DFT-LDA run on wurtzite GaN with Zn on 4.17% of the cation sites and Nb on 2.08% of the cation sites, stress-free, one quasi-random Ga45Zn2NbN48 cell (remark: not checked against measurements) finished: electromechanical coupling kt² = 1.8 %
r2SCAN+rVV10 run on wurtzite GaN carrying Mg on the cation sublattice at 8.33% site occupancy and O on the anion sublattice at 8.33% site occupancy, cell and ions relaxed to zero stress, single Ga₄₄Mg₄N₄₄O₄ SQS cell (remark: not checked against measurements) finished: electromechanical coupling kt² = 2.2 %
DFT (PBEsol) run on wz-GaN with a cation-site Sc concentration of 50%, (0001) thin film under -3% biaxial strain, one quasirandom Ga₂₄Sc₂₄N₄₈ supercell (remark: not checked against measurements) finished: electromechanical coupling kt² = 6.2 %
DFT (PBEsol) run on wurtzite ZnO with Mg on 66.7% of the cation sites, (0001) film at +2% biaxial strain, one quasi-random Mg32Zn16O48 cell (remark: not checked against measurements) finished: electromechanical coupling kt² = 39.5 %
HSE06 hybrid DFT run on wurtzite GaN doped with Sc (16.7% of all cation sites), with the dopants restricted to alternating c-planes, Ga₄₀Sc₈N₄₈ periodic cell, no epitaxial constraint, relaxed lattice (remark: not checked against measurements) finished: electromechanical coupling kt² = 3.4 %
DFT (PBEsol) run on wurtzite ZnO with 4.17% uncompensated vacancies on the oxygen sublattice, Zn₄₈O₄₆ periodic cell, no epitaxial constraint, relaxed lattice (remark: not checked against measurements) finished: electromechanical coupling kt² = 6.7 %
DFT (PBEsol) run on wurtzite-type GaN with calcium substituted on 12.5% and hafnium on 12.5% of the cation sites, cell and ions relaxed to zero stress, single Ga₃₆Ca₆Hf₆N₄₈ SQS cell (remark: not checked against measurements) finished: electromechanical coupling kt² = 5.9 %
r2SCAN meta-GGA run on wz-AlN with a cation-site Sc concentration of 50%, cell and ions relaxed to zero stress, single Al₂₄Sc₂₄N₄₈ SQS cell (remark: the same calculation in r2SCAN+rVV10 missed its lab check) finished: electromechanical coupling kt² = 39.8 %